We ran r²SCAN on TaAsO4 [#7] and found that its magnitude of the As quadrupole coupling constant is 181 MHz and its As NQR frequency ν_NQR (highest line) is 90.7 MHz.
When C16H10BrNO3 [#2] is calculated with r2SCAN+rVV10, the magnitude of the Br quadrupole coupling constant is 533 MHz and the Br NQR frequency ν_NQR (highest line) is 267 MHz.
We ran r2SCAN+U on NiCa2AtO6 [#14] and found that its magnitude of the Ni quadrupole coupling constant is 0.628 MHz, its Ni NQR frequency ν_NQR (highest line) is 0.357 MHz, its zz component of the At electric-field-gradient tensor in its principal axis system is 2.74 ×10²¹ V/m² and its asymmetry parameter η of the At EFG tensor is 0.83.
We ran r²SCAN on AlPtO2 [#194] and found that its magnitude of the O quadrupole coupling constant is 4.26 MHz and its O NQR frequency ν_NQR (highest line) is 1.28 MHz.
We ran r²SCAN on Zn2NiSr2As3 [#194] and found that its magnitude of the Ni quadrupole coupling constant is 1.35 MHz, its Ni NQR frequency ν_NQR (highest line) is 0.674 MHz, its zz component of the Zn electric-field-gradient tensor in its principal axis system is 1.42 ×10²¹ V/m², its asymmetry parameter η of the Zn EFG tensor is 0.00, its magnitude of the Zn quadrupole coupling constant is 4.19 MHz and its Zn NQR frequency ν_NQR (highest line) is 1.26 MHz.
When ordered Ba0.5Ca0.5CoF4 [#2] is calculated with r2SCAN+U, the magnitude of the Ca quadrupole coupling constant is 2.08 MHz, the Ca NQR frequency ν_NQR (highest line) is 0.411 MHz, the zz component of the Co electric-field-gradient tensor in its principal axis system is -4.30 ×10²¹ V/m², the asymmetry parameter η of the Co EFG tensor is 0.89, the magnitude of the Co quadrupole coupling constant is 43.6 MHz and the Co NQR frequency ν_NQR (highest line) is 8.55 MHz.
We ran r²SCAN on Ru2HfAl [P4/mmm] and found that its magnitude of the Hf quadrupole coupling constant is 66.8 MHz, its Hf NQR frequency ν_NQR (highest line) is 14.3 MHz, its zz component of the Al electric-field-gradient tensor in its principal axis system is -0.85 ×10²¹ V/m², its asymmetry parameter η of the Al EFG tensor is 0.00, its magnitude of the Al quadrupole coupling constant is 3.00 MHz and its Al NQR frequency ν_NQR (highest line) is 0.901 MHz.
When MnMoTa2 [#51] is calculated with r²SCAN, the magnitude of the Mn quadrupole coupling constant is 11.6 MHz and the Mn NQR frequency ν_NQR (highest line) is 3.26 MHz.
We ran r²SCAN on β-ThNa2F6 and found that its magnitude of the Th quadrupole coupling constant is 108 MHz and its Th NQR frequency ν_NQR (highest line) is 32.3 MHz.
When AlPdRuSc [#99] is calculated with r²SCAN, the magnitude of the Ru quadrupole coupling constant is 29.9 MHz, the Ru NQR frequency ν_NQR (highest line) is 8.96 MHz, the zz component of the Pd electric-field-gradient tensor in its principal axis system is -6.54 ×10²¹ V/m², the asymmetry parameter η of the Pd EFG tensor is 0.00, the magnitude of the Pd quadrupole coupling constant is 104 MHz and the Pd NQR frequency ν_NQR (highest line) is 31.3 MHz.
We ran r2SCAN+rVV10 on Pt2CoRb2Se4 [#12] and found that its magnitude of the Co quadrupole coupling constant is 106 MHz, its Co NQR frequency ν_NQR (highest line) is 22.3 MHz, its zz component of the Se electric-field-gradient tensor in its principal axis system is -12.3 ×10²¹ V/m² and its asymmetry parameter η of the Se EFG tensor is 0.81.
When CaLa2Ru [R-3m] is calculated with r²SCAN, the magnitude of the La quadrupole coupling constant is 7.34 MHz, the La NQR frequency ν_NQR (highest line) is 1.57 MHz, the zz component of the Ru electric-field-gradient tensor in its principal axis system is -1.80 ×10²¹ V/m², the asymmetry parameter η of the Ru EFG tensor is 0.00, the magnitude of the Ru quadrupole coupling constant is 20.1 MHz and the Ru NQR frequency ν_NQR (highest line) is 6.02 MHz.
When Sc2Nd2BaO7 [#136] is calculated with r²SCAN, the magnitude of the Sc quadrupole coupling constant is 12.8 MHz and the Sc NQR frequency ν_NQR (highest line) is 2.71 MHz.
We ran r²SCAN on KCuPdSe5 [P21/m] and found that its magnitude of the Cu quadrupole coupling constant is 17.1 MHz and its Cu NQR frequency ν_NQR (highest line) is 8.53 MHz.
We ran r²SCAN on lithium thiocyanate [#62] and found that its magnitude of the S quadrupole coupling constant is 35.8 MHz and its S NQR frequency ν_NQR (highest line) is 17.9 MHz.
We ran r2SCAN+rVV10 on MgN2H6Br2 [#62] and found that its magnitude of the Br quadrupole coupling constant is 65.6 MHz and its Br NQR frequency ν_NQR (highest line) is 33.0 MHz.